Calculated properties

Q: What does LDA (VWN) give for orthorhombic BN (space group Fmm2, orthorhombic) (remark: doubtful: it includes the strain energy of another functional's geometry)?
A: The relative total energy (P63/mmc phase taken as zero) is 0.22 meV per atom.

Task: estimate the DFT-LDA result for cubic PtSb (space group Fm-3m, cubic) (remark: doubtful: it includes the strain energy of another functional's geometry).
Answer: relative total energy (P63/mmc phase taken as zero) 168.8 meV per atom

Q: What does revPBE give for hcp Mg (space group P63/mmc) (started as hcp) (remark: doubtful: it includes the strain energy of another functional's geometry)?
A: The relative total energy (P63/mmc phase taken as zero) is -6.21 meV per atom.

Task: estimate the DFT (PBE) result for cubic CuSn3 (space group Pm-3m, cubic) (remark: doubtful: it includes the strain energy of another functional's geometry).
Answer: relative total energy (P63/mmc phase taken as zero) 55.63 meV per atom

Task: estimate the r2SCAN+rVV10 result for rhombohedral C (space group R-3m, rhombohedral) (initial symmetry R-3m, configuration 1) (remark: doubtful: it includes the strain energy of another functional's geometry).
Answer: relative total energy (P63/mmc phase taken as zero) 5.81 meV per atom

Task: estimate the PBE+D3(BJ) result for zinc-blende ZnS (space group F-43m).
Answer: relative total energy (P63/mmc phase taken as zero) -263.6 meV per atom

Q: What does DFT (PBE) give for rhombohedral Ag (space group R-3m, rhombohedral) (remark: doubtful: it includes the strain energy of another functional's geometry)?
A: The relative total energy (P63/mmc phase taken as zero) is 1.47 meV per atom.